First-principles data

Compound & Space group & System & Theory & Remark & Surface energy [J/m^2] & measured \\
\hline
hexagonal antiperovskite Ba3NSb(11-20) surface & #194 & film thickness 7.6 Å & DFT (PBE) & - & 0.42 & - \\
GaAl5(100) surface & #12 & film thickness 12.1 Å & DFT (r2SCAN) & doubtful: it includes the strain energy of another functional's geometry & 1.03 & - \\
L12 AuAg3(111) surface & #221 & film thickness 4.8 Å & WC & doubtful: it includes the strain energy of another functional's geometry & 1.02 & - \\
SrSi2 & I41/amd & (110) surface, 6.1 Å film & DFT-LDA & - & 0.86 & - \\
Pd3Ni(001) surface & #15 & film thickness 4.4 Å & DFT-LDA & doubtful: it includes the strain energy of another functional's geometry & 1.92 & - \\
rock-salt CdO(001) surface & - & film thickness 11.8 Å & MACE-MPA-0 (machine-learned potential) & - & 0.52 & CdO (Fm-3m): mean surface energy = 0.5 J/m² (rough surface enthalpy from heat of dissolution of powder, heat of solution calorimetry) \\
MoCoSi(100) surface & #62 & film thickness 9.1 Å & MACE-MPA-0 (machine-learned potential) & - & 3.21 & - \\
hcp Al & P63/mmc & (10-10) surface, 7.4 Å film & revPBE & - & 0.75 & Al (Fm-3m): mean surface energy = 1.14 J/m² (at 23-32% of melting temperature, possibly oxidized surface, void annealing) \\
CsKO(110) surface & #216 & film thickness 11.7 Å & DFT (r2SCAN) & doubtful: it includes the strain energy of another functional's geometry & 0.13 & - \\
ZrTiN2 & R-3m & (11-20) surface, 7.8 Å film & PET-OMAD-S (machine-learned potential) & - & 2.82 & - \\
ordered W0.5Mo0.5N(11-20) surface & #156 & film thickness 4.4 Å & DFT (PBE) & doubtful: it includes the strain energy of another functional's geometry & 1.40 & - \\
Sc2InN3 & Immm & (001) surface, 14.4 Å film & PET-MAD-S 1.6 (machine-learned potential) & - & 2.87 & - \\
TaSiC2 & R3m & (11-20) surface, 8.0 Å film & SevenNet-l3i5 (machine-learned potential) & - & 1.76 & - \\
orthorhombic NaBF4(001) surface & - & film thickness 10.4 Å & DFT (PBEsol) & doubtful: it includes the strain energy of another functional's geometry & 0.12 & - \\
BaMn2P2 & I4/mmm & (101) surface, 7.3 Å film & DFT (PBE) & - & 1.11 & - \\
PdNiSi2 & Pmn21 & (100) surface, 6.8 Å film & r2SCAN+rVV10 & - & 1.91 & - \\